First-principles data

According to GGA-PBEsol, CoCuAl2 (space group I4/mmm) (uniaxially strained by -2% along [110]) has a mean density of states in a window of roughly ±0.2 eV centred on EF of 0.476 states/eV per atom, a strain energy Es of 2.148 meV per atom and a uniaxial normal stress (compression negative) of -2.721 GPa. At the HSE level, CuAgAl2Te4 (space group P1) ((001)-plane biaxial strain: +3%) shows a lattice constant a of 7.778 Å, a lattice constant b of 7.778 Å, a unit cell dimension c of 8.551 Å, a crystallographic density Dx of 5.015 g/cm^3, a mean nearest-neighbour distance of 2.624 Å and a shortest bond length from Al to its first coordination sphere of 2.530 Å. At the HSE06@PBE level, CsCdCO3H (space group P-6m2) shows a computed minimum vertical band gap of 2.272 eV. According to r²SCAN, Na5CuO2Te (space group P4/mmm) has an E_f of -1.25 eV/atom.